initially bare Al(110), after adsorbing 17.8 O per nm² (0.90 nm² cell) was studied in r2SCAN+rVV10 (remark: a rebuilt layer, which a real surface needn't reach; from a provisional projection), where its mean ICOHP of the intact back bonds to Al before the modification (lifted surface Al bonded to 4 O of the added atoms) equals -2.36 eV and its mean ICOHP of the intact back bonds to Al after the modification (lifted surface Al bonded to 4 O of the added atoms) equals -0.64 eV.